Computed values

ωB97M-V//ωB97X-D3(BJ) gives gaseous MoF(NH2) (name: amidofluoromolybdenum) (remark: a ground state's spin is unsure) a change in anion energy upon geometry optimization from the neutral structure of -0.07 eV.

r2SCAN + a wind-force scattering model gives the jump of one host W atom into a neighboring W vacancy in W5Si3 (I4/mcm) (2.73 Å jump with fractional vector -0.2, 0.2, 0, from the 16k W site to an equivalent one) (remark: this method missed its lab check; the calculated sign isn't robust; its sign is often wrong in transition metals) an electron-wind coefficient K = Z*_wind ρ for current along the jump (negative for a push along the electron flow) of -33 μΩ·cm.